First-principles data

Crystal, Space group, Method, Electron band mass [m0]
C9H15NO4, "P-1, No. 2", r2SCAN+rVV10, 13.00